crystal, method, remark, transition level above valence band (+1/0) [eV], transition level below conduction band (+1/0) [eV], transition level relative to the vacuum level (+1/0) [eV]
substrate-free 1L-InSe with one adsorbed K atom, dielectric-dependent range-separated hybrid r2SCAN, "a shallow level, mostly set by the cell's size; depends on the cell's size; such values missed their lab check", 2.46, 0.72, -4.49